Calculations on the band of the twist of SiH2 bonded to two Si (one mode per cell) at the reacting site before the step Cl* + H* → HCl(g) (with one atom from each of two neighbouring top atoms that aren't dimerised (SiH-Cl and SiH-H); each site atom also has an outer H) on Si(001)-2×1 with all other surface sites capped by H (2.4 nm² surface cell) with DFT-PBEsol yield a vibrational frequency in the harmonic approximation of 577 cm^-1.

Calculations on the band of the antisymmetric C-H stretch of CH2 bonded to C and Si (mixed with the antisymmetric C-H stretch of CH2 bonded to two C; one mode per cell) at the reacting site after the step O-H* + Si(nPr)Cl3 → O-Si(nPr)Cl2* + HCl on hydroxylated α-cristobalite SiO2(101) (single silanols, 4.9 OH/nm²) (1.6 nm² surface cell) with rev-vdW-DF2 (remark: such values missed their lab check in r2SCAN+rVV10; the product may have lower forms) yield a vibrational frequency in the harmonic approximation of 2957 cm^-1.